Within r2SCAN meta-GGA, a Zn2Sn2AsP3(40-1) slab in No. 5 is found to have a surface energy of 0.85 J/m2.